## BaSr2TaN3 (Amm2)
LAK results
remark: doubtful: it includes the strain energy of another functional's geometry
energy of mixing from Sr3TaN3 and Ba3TaN3 in the Cmcm structure: 27.10 meV/atom

## Ba3Sr3Ta2N6 (Pm)
DFT-HSE06 results
remark: doubtful: the cell and its end members may not have kept one structure
energy of mixing from Sr3TaN3 and Ba3TaN3 in the Cmcm structure: 15.27 meV/atom